Formula  Symmetry  Functional  Lowest q = 0 optical phonon frequency ν_opt (minus sign if imaginary) [cm^-1]
CdZn3O4  Cm  PBEsol  58.01